First-principles data

the gas-phase reaction GaCl2(NEt2) → GaCl(NEt2) + Cl / ωB97M(2)//PBE0-D3(BJ) (remark: not checked against measurements) / BDE at 298 K 424.7 kJ mol⁻¹